At the PBEsol level, a 2D slab of Nb3Se8W shows a work function of 5.4 eV.
According to HSE06, P_Se (site 4 of 4) in a sheet of Se8TaZr3 (6.25% P) (remark: doubtful) has a work function of 5.0 eV.
At the r²SCAN level, the Sb6Y5Zr(010) surface (C2/m) (6.4 Å film) shows a work function of 3.5 eV.
According to PBEsol, a (10-11)-oriented slab of yttrium disilicide (about 8 Å thick, with Sn for the outermost Si) has a work function of 4.1 eV.
At the r²SCAN level, the (001) surface of HfTa5W6 (Immm) (6.8 Å film) shows a work function of 4.9 eV.
According to HSE06, the (110) surface of IrGe (Pnma) (9.0 Å film) has a work function of 4.7 eV.
At the optPBE-vdW level, the InRhSrZn(11-20) surface (R3m) (6.6 Å film) shows a work function of 3.6 eV.
According to MS-PBEl, the Ca6NiSb2(10-10) surface (P-62m) (21.4 Å film) has a work function of 2.7 eV.
At the r²SCAN level, the As2La3S(10-10) surface (P-3m1) (11.1 Å film) shows a work function of 3.4 eV.
According to PBEsol, the Au3Y4Zn(110) surface (P4/mmm) (12.6 Å film) has a work function of 3.4 eV.
According to vdW-DF2, the Hf3Zn2(110) surface (P4/mmm) (9.1 Å film) has a work function of 4.5 eV.
At the PBEsol level, the alpha-CrO4Sr2(001) surface (I4/mmm) (12.6 Å film) shows a work function of 2.5 eV.
At the HSE06 level, the (11-20) surface of La2BiTe (R-3m) (6.9 Å film) shows a work function of 3.1 eV.
At the PBEsol level, the delafossite CuO2Sm(11-20) surface (3.6 Å film) shows a work function of 3.8 eV.
According to r²SCAN, the CrMoW(11-20) surface (P3m1) (6.5 Å film) has a work function of 4.8 eV.
According to r²SCAN, the AgAu2Sn4(10-11) surface (R-3m) (3.9 Å film) has a work function of 4.4 eV.